DFT results

Crystal	Case	Method	Remark	Energy relative to the rock-salt phase [meV per formula unit]
wurtzite-type CaO supercell (16 f.u.) with 4 Zn substituting for Ca	one quasi-random cell, stress-free	r2SCAN+rVV10	not checked against measurements; the wurtzite cell's phonons weren't tested	150.0